Computed values

HSE06 run on GaAlPSb (space group P2/m), neutral phosphorus antisite on the antimony site, simulation box of 32 atoms finished: theoretical gap between filled and empty levels = 0.129 eV
B3PW91 run on GeSi3 (space group P-4m2), Co substituting for Si (site 3 of 4), 1 in 24 finished: theoretical gap between filled and empty levels = 0.000 eV, net spin moment of the cell = 1 μB, largest spin moment on one atom = 1.294 μB